Calculated properties

Crystal, Symmetry, Case, Theory, Remark, Result, measured
Ag2MgGeTe4, I-4, temperature: 300, DFT-r2SCAN, -, "largest principal value of the r2SCAN BTE lattice thermal conductivity tensor at room temperature 1.11 W/(m K); r2SCAN-BTE orientationally averaged lattice thermal conductivity at room temperature in the isotopically pure limit 1.06 W/(m K); Γ_4ph/Γ_total of heat-carrying phonons at room temperature (r2SCAN, BTE) 24.4 %; Λ_50 at room temperature (phonon BTE, r2SCAN) 55.4 nm; BTE-calculated LTC along the a axis at room temperature using r2SCAN 1.03 W/(m K); κ_lat,b (300 K, BTE, r2SCAN) 1.03 W/(m K)", -
Ba5La3Te8, R-3m, -, r²SCAN+rVV10, -, mean atomic volume 38.8 Å³/atom, -
caesium silver antimony chloride double perovskite (111) surface, -, -, r²SCAN+rVV10, may be polar, surface energy per unit area 0.44 J/m^2, -
BiIn4Te3, Pm-3m, -, r²SCAN+rVV10, -, mean atomic volume 29.7 Å³/atom, -
Nb2Cr3Al, R-3m, -, "r²SCAN, with independent particles", -, optical constant k of the film at 193 nm 2.36; thin-film refractive index (n) at λ = 193 nm 0.98; thickness giving an optical density (OD) of 3 at a wavelength of 193 nm 48 nm, -
copper(II) niobate, Pbcn, -, "HSE06, on the structure from r²SCAN+U, of the electrons alone, at long wavelengths", -, birefringence Δn 0.023; refractive index 2.232, -
tau-manganese aluminum, P4/mmm, -, DFT-PBEsol, -, max. current spin polarization P_max over all directions (e–ph scattering only) 0.00 %; magnitude of the mean phonon-limited current spin polarization 0.00 %; phonon-limited electrical resistivity at room temperature in the lowest-resistivity direction 13.68 uOhm cm, -
La2MgNiO6 (10-14) surface, R-3, spin-paired calculation, r²SCAN+U, -, ionisation energy 6.36 eV, -
Y2Te, I4/mmm, -, r²SCAN+rVV10, -, width of the spectral range with hyperbolic behavior 0.00 eV; chroma in the L*a*b* color space 9; lightness in CIE L*a*b* colour space 74; colour coordinate a* 3; b* (yellowness/blueness) 8.4; minimum plasma frequency over polarization directions 1.33 eV, -
SrMgCl4, I41/a, -, r²SCAN+rVV10, -, mean atomic volume 25.6 Å³/atom, -
Bi2Mo2O9, Pbcn, -, r²SCANh, -, calculated band gap 3.36 eV, "Bi2Mo2O9 (P21/c): optical gap 2.7 eV (direct transition assumed, diffuse reflectance Tauc plot)"
platinum ditelluride, P-3m1, -, r²SCAN+D4, -, B_0 54 GPa, -
ordered CdTe0.8S0.2, R3m, -, r²SCAN+rVV10, -, magnetic moment per atom 0.00 μB/atom, -
U2Co2In, P4/mbm, -, DFT (LDA), -, magnetic moment per atom 0.00 μB/atom, -
Nb4N5 (130) surface, I4/m, -, DFT-r2SCAN, -, surface energy per unit area 1.40 J/m^2, -
Ho3SiS2, Immm, -, "r²SCAN, with independent particles", -, optical constant k of the film at 365 nm 1.57; thin-film refractive index (n) at λ = 365 nm 2.48, -
Rb2Ta15O32, R-3, -, DFT-r2SCAN, -, magnetic moment per atom 0.02 μB/atom, -
ScHfTi6N8, Fm-3m, -, DFT-r2SCAN, -, calculated band gap 0.00 eV, -
Mg3SeS2, P-3m1, "temperature: 900, bands: hse06, carriers: holes, doping: 19", perturbation theory (r²SCAN), -, ion-clamped dielectric constant passed to AMSET 5.2, -
Cu2Sb-type manganese aluminum germanide, -, -, DFT-r2SCAN, -, shear elastic modulus 72 GPa; E-modulus 177 GPa, -
MgNiGe2O6, R3, -, DFT-HSE06, -, calculated band gap 4.86 eV, -
Ti2Ta2In, I4/mmm, -, "r²SCAN, for the best-conducting or the mean polarisation", above a zero of ε1 at 0.99 eV that is too damped to count, lowest plasmon resonance energy (max-conductivity or avg. polarization) 18.79 eV, -
Li2AgGa2 (0001) surface, R-3m, -, DFT-r2SCAN, -, surface energy per unit area 0.56 J/m^2, -
Tl3Cu3Ta2S8, C2, -, DFT-HSE06, relaxed again to a volume 9% larger than its try's, "ω_max(Γ) in HSE06 without LO-TO splitting 438 cm^-1; dS/dΩ of the strongest Raman line within 150–450 cm⁻¹ (HSE06) 402.2 10⁻⁹ per cm and steradian; total Raman dS/dΩ (HSE06, non-LO modes, 150–450 cm⁻¹) 1599.2 10⁻⁹ per cm and steradian; Raman area ratio A_peak/A_total (strongest peak within 150–450 cm⁻¹ over full spectrum, HSE06) 17 %; wavenumber of the most intense Raman band in the 150–450 cm⁻¹ region at the HSE06 level 438 cm^-1", -